## CuAlO2 (Pna21)
DD-r2SCANH results
calculated smallest direct gap: 2.628 eV

## Al4N3P (P-43m), at 12 GPa
DFT-HSE06 results
calculated smallest direct gap: 0.624 eV